First-principles data

1. ordered ScP0.25As0.75 (space group Cmmm), +1.5% uniaxial strain along [010]: r2SCAN lowest zone-center optical phonon frequency (negative if imaginary) 116.9 cm-1
2. RuPdF6 (space group R-3), -1% biaxial strain in the (0001) plane: SevenNet-0 (machine-learned potential) E_strain 0.169 meV per atom, mean in-plane stress σ_∥ (positive = tensile) -0.202 GPa
3. Cu2Ni (space group I4/mmm), -0.8% uniaxial strain along [110]: MEAM (force field) E_strain 0.220 meV per atom, axial stress under uniaxial loading (tensile positive) -0.757 GPa
4. AgRh2La2 (space group P2/m), -2.4% biaxial strain in the (001) plane: PET-MAD-S 1.6 (machine-learned potential) E_strain 12.95 meV per atom, mean in-plane stress σ_∥ (positive = tensile) -3.885 GPa